Calculated properties

According to HSE06+D3(BJ), Ti2HgCl4 [C2/m] (at 2 GPa) has a calculated band-gap energy of 0.52 eV.